Within r2SCAN+D4, Ag8C31N24S (space group P1) is found to have a density ρ of 2.76 g/cm^3 and a decomposition energy ΔE_d (compound minus competing phases) of 537 meV per atom.

LiCaMg4Cr4Si5O20(AsO4) (space group I-4c2) was studied in r2SCAN+U, where its density ρ equals 3.90 g/cm^3.

Ni3MoNbSi (space group P6_3mc) was studied in r2SCAN meta-GGA, where its density ρ equals 8.71 g/cm^3, its decomposition energy ΔE_d (compound minus competing phases) equals 44 meV per atom, its cohesion energy equals 5.53 eV atom⁻¹ and its Fermi-level density of states equals 0.94 per eV per atom.

Y4As3Te (space group Pm-3m) was studied in r2SCAN meta-GGA, where its density ρ equals 5.70 g/cm^3, its decomposition energy ΔE_d (compound minus competing phases) equals 67 meV per atom, its cohesion energy equals 5.16 eV atom⁻¹ and its Fermi-level density of states equals 0.20 per eV per atom.

Zr6In4C3H2 (space group P3m1) was studied in r2SCAN meta-GGA, where its density ρ equals 6.91 g/cm^3, its decomposition energy ΔE_d (compound minus competing phases) equals 45 meV per atom, its cohesion energy equals 5.46 eV atom⁻¹ and its Fermi-level density of states equals 0.40 per eV per atom.

Sr2CdS3 (space group P-3m1) was studied in r2SCAN meta-GGA, where its density ρ equals 4.27 g/cm^3, its decomposition energy ΔE_d (compound minus competing phases) equals 61 meV per atom and its cohesion energy equals 4.10 eV atom⁻¹.

6R-TaS2 (space group R3m) was studied in r2SCAN+rVV10, where its density ρ equals 7.00 g/cm^3, its decomposition energy ΔE_d (compound minus competing phases) equals 6 meV per atom, its cohesion energy equals 6.03 eV atom⁻¹ and its Fermi-level density of states equals 0.54 per eV per atom. In the lab, TaS2 (2s, P63/mmc) shows a density of 6.93 g/cm³ (x-ray). In the lab, TaS2 (phase not stated) shows a cohesive energy of 5.87 eV per atom.

Ga4Li11C24 (space group P-3m1) was studied in r2SCAN meta-GGA, where its density ρ equals 2.59 g/cm^3, its decomposition energy ΔE_d (compound minus competing phases) equals 34 meV per atom, its cohesion energy equals 5.50 eV atom⁻¹ and its Fermi-level density of states equals 0.16 per eV per atom.

Cs2S8O25 (space group P1) was studied in r2SCAN+rVV10, where its density ρ equals 2.57 g/cm^3, its decomposition energy ΔE_d (compound minus competing phases) equals 27 meV per atom and its cohesion energy equals 4.16 eV atom⁻¹.

In8SeS5Cl6 (space group P31m) was studied in r2SCAN+rVV10, where its density ρ equals 4.22 g/cm^3, its decomposition energy ΔE_d (compound minus competing phases) equals 16 meV per atom and its cohesion energy equals 3.34 eV atom⁻¹.

Ni3Gd (space group P6_3/mmc) was studied in r2SCAN meta-GGA, where its density ρ equals 9.70 g/cm^3, its decomposition energy ΔE_d (compound minus competing phases) equals -3 meV per atom, its cohesion energy equals 4.82 eV atom⁻¹ and its Fermi-level density of states equals 0.74 per eV per atom.

Within r2SCAN+U, AlNiLiO4 (space group P4_122) is found to have a density ρ of 4.15 g/cm^3 and a decomposition energy ΔE_d (compound minus competing phases) of -6 meV per atom.

Within rev-vdW-DF2, Nb3Te4Se2 (space group C2/m) is found to have a density ρ of 7.00 g/cm^3, a decomposition energy ΔE_d (compound minus competing phases) of 45 meV per atom and a Fermi-level density of states of 0.45 per eV per atom.

RuTlTeO6 (space group P-31c) was studied in r2SCAN meta-GGA, where its density ρ equals 6.07 g/cm^3, its decomposition energy ΔE_d (compound minus competing phases) equals 24 meV per atom and its cohesion energy equals 4.11 eV atom⁻¹.

Within r2SCAN+rVV10, SnPbGe2Te4 (space group R3m) is found to have a density ρ of 6.77 g/cm^3 and a cohesion energy of 3.26 eV atom⁻¹.

Within r2SCAN+U, Ta6Fe2Ba3O21 (space group C2/c) is found to have a density ρ of 7.47 g/cm^3 and a decomposition energy ΔE_d (compound minus competing phases) of 17 meV per atom.